| Compound | Space group | System | Theory | Remark | Result |
|---|---|---|---|---|---|
| titanium gallium carbide Ti$_6$Ga$_2$C | Fm-3m, no. 225 | - | HLE17 | - | calculated band gap 0.0 eV |
| 1T-PdTe$_2$ | - | +2% uniaxial strain along [11-20] | DFT (r2SCAN) | - | lowest optical phonon at the zone centre (negative if imaginary) 68.74 cm⁻¹ |
| MgCdZn2Te2S2 | Cm | - | DFT (PBEsol) | doubtful | mean electronic relative permittivity 7.043; long-wavelength refractive index (mean over directions) 2.654 |
| Ta-Rh-Ni compound TaRhNi | P6$_3$/mmc, no. 194 | - | hybrid DFT (HSE06) | - | volume 14 Å³ per atom |
| ordered Hf$_{0.5}$Zr$_{1.5}$CAs | P3m1, no. 156 | - | r2SCAN+rVV10 | - | density of states within about 0.2 eV of the Fermi level 0.467 states/eV per atom |
| ordered Ge$_{0.25}$Si$_{0.75}$ | Pmma, no. 51 | -1% uniaxial strain along [100] | Tersoff (force field) | - | volume 21 Å³ per atom |
| tin cadmium telluride SnCdTe$_2$ | P3m1, no. 156 | +1.5% biaxial strain in the (0001) plane | r2SCAN+rVV10 | - | lattice constant a 4.552 Å; lattice constant c 16.63 Å; density 5.412 g/cm³; mean distance to the nearest neighbour 2.851 Å; shortest distance from Te to its first shell of neighbours 2.734 Å; longest distance from Te to its first shell of neighbours 2.998 Å |
| ordered Sr$_{0.5}$Ca$_{0.5}$Br | R-3m, no. 166 | - | vdW-DF2 | - | volume 43 Å³ per atom |
| In$_3$ZnPTeSe$_3$ | P1, no. 1 | - | DFT (r2SCAN) | - | volume 29 Å³ per atom |
| Ti-Nb-Ga-Al compound TiNbGaAl | Pmmm, no. 47 | -2% biaxial strain in the (100) plane | PET-OMat-S (machine-learned potential) | - | lowest optical phonon at the zone centre (negative if imaginary) 151.2 cm⁻¹ |
| Li-Sc-Cu-Al compound LiScCuAl | F-43m, no. 216 | - | hybrid DFT (HSE06) | - | volume 15 Å³ per atom |
| FeTaSe3 | P21/m | - | PBEsol+DMFT | not the ground state | largest lasting moment of a d shell in the paramagnet 2.502 μB; largest instantaneous moment of a d shell 2.722 μB |